Calculated properties

Crystal	Space group	Functional	Remark	Formation energy [eV/atom]
orthorhombic Mg2NiN2	Fmmm	optB88-vdW	doubtful: it includes the strain energy of another functional's geometry	-0.73
tetragonal NiZn2Si	I4/mmm	HSE06 hybrid DFT	-	-0.03
rhombohedral HfZr2C2	R-3m	LAK	doubtful: it includes the strain energy of another functional's geometry	-0.85
orthorhombic Y2Sc2InN5	Immm	HSE06 hybrid DFT	-	-1.51
hexagonal RbLuTe2	P6_3/mmc	DFT-LDA	-	-1.33
orthorhombic Cd2AlPN4	Pmn2_1	r2SCAN meta-GGA	-	-0.56
monoclinic Sr2ZnCdO2S2	Cm	DFT-LDA	doubtful: it includes the strain energy of another functional's geometry	-1.91
LiMgPdSn-type CrFeCoGa	-	DFT (PBEsol)	-	-0.09